Computed values

Within LAK on r²SCAN geometries, an In atom (bonded to 5 O; 2.59 Å from the defect) at interstitial H (charge -1; as a hydroxyl; nearest metals Zn at 2.3 Å, Zn at 2.3 Å, Zn at 2.5 Å, Zn at 2.5 Å and In at 2.6 Å) in amorphous In-Zn oxide (In:Zn = 1:5) (remark: such values missed their lab check, which had only other elements; a learned potential made the glass; it may ionize in a larger cell; metals trap two of the electrons, and in HSE06 such forms are almost never as stable as charge +1) is found to have a quadrupole coupling C_Q of ¹¹⁵In of -278 MHz.
An In atom (bonded to 7 O; to 5 O without the defect; 2.57 Å from the defect) at interstitial H (charge +1; as a hydroxyl; nearest metals Ga at 2.4 Å, In at 2.6 Å, In at 2.7 Å, In at 2.9 Å and Ga at 3.1 Å) in amorphous indium-gallium oxide (1:2 In:Ga) was studied in r2SCAN (remark: such values missed their lab check, which had only other elements; a learned potential made the glass), where its quadrupole coupling C_Q of ¹¹⁵In equals 162 MHz and its field-gradient asymmetry η equals 0.75.
An In atom (with a share of the trapped electrons; neighbours O at 2.18, 2.24, 2.30 and 2.30 Å; nearest metal Zn at 3.05 Å; 1.75 Å from the defect) at an O vacancy (charge 0; the missing O was bonded to 2 In and 1 Zn; nearest metals In at 1.7 Å, In at 2.2 Å, Zn at 2.4 Å, In at 3.0 Å and In at 3.1 Å) in amorphous 2:1:3 indium-gallium-zinc oxide was studied in HSE06 on r²SCAN geometries (remark: such values missed their lab check, which had only other elements; a learned potential made the glass), where its quadrupole coupling C_Q of ¹¹⁵In equals -200 MHz and its field-gradient asymmetry η equals 0.53.
An In atom (bonded to 6 O; 3.95 Å from the defect) at interstitial H (charge -1; as H on metal; nearest metals Zn at 1.6 Å, In at 1.9 Å, In at 2.3 Å, Zn at 3.0 Å and Zn at 3.5 Å) in amorphous In-Ga-Zn oxide (In:Ga:Zn = 3:1:1) was studied in HSE06 on r²SCAN geometries (remark: such values missed their lab check, which had only other elements; a learned potential made the glass; usually not the lowest form at this charge), where its quadrupole coupling C_Q of ¹¹⁵In equals -138 MHz.
Within HSE06 on r²SCAN geometries, an In atom (bonded to 4 O; 3.00 Å from the defect) at an O vacancy holding two H (charge +2; as one H on metal and a hydroxyl; the missing O was bonded to 2 In and 2 Zn; nearest metals Zn at 1.9 Å, In at 2.1 Å, Zn at 2.6 Å, In at 3.0 Å and In at 3.6 Å) in amorphous indium-zinc oxide (1:1 In:Zn) (remark: such values missed their lab check, which had only other elements; a learned potential made the glass) is found to have a quadrupole coupling C_Q of ¹¹⁵In of -346 MHz.
An In atom (bonded to 5 O; 3.28 Å from the defect) at an O vacancy holding one H (charge -1; as H on metal; the missing O was bonded to 1 In, 1 Ga and 1 Zn; nearest metals Ga at 1.5 Å, Zn at 1.7 Å, In at 2.3 Å, Zn at 3.0 Å and Zn at 3.3 Å) in amorphous InGaZnO4 of low density (5.24 g/cm³) was studied in LAK on r²SCAN geometries (remark: such values missed their lab check, which had only other elements; a learned potential made the glass; it may ionize in a larger cell; metals trap two of the electrons, and in HSE06 such forms are almost never as stable as charge +1), where its quadrupole coupling C_Q of ¹¹⁵In equals -154 MHz.
Within r2SCAN, an In atom (bonded to 5 O at 2.09 to 2.31 Å) in amorphous In-Ga-Zn oxide (In:Ga:Zn = 10:1:1) (defect-free, quenched sample 5) (remark: such values missed their lab check, which had only other elements; a learned potential made the glass) is found to have a quadrupole coupling C_Q of ¹¹⁵In of 234 MHz and a field-gradient asymmetry η of 0.46.
An In atom (bonded to 5 O; 2.76 Å from the defect) at interstitial H (charge -1; as a hydroxyl; nearest metals In at 2.4 Å, Ga at 2.5 Å, Ga at 2.7 Å, In at 2.8 Å and In at 2.8 Å) in amorphous 1:4:1 indium-gallium-zinc oxide was studied in LAK on r²SCAN geometries (remark: such values missed their lab check, which had only other elements; a learned potential made the glass; metals trap two of the electrons, and in HSE06 such forms are almost never as stable as charge +1; includes a lasting rearrangement of the glass), where its quadrupole coupling C_Q of ¹¹⁵In equals -180 MHz.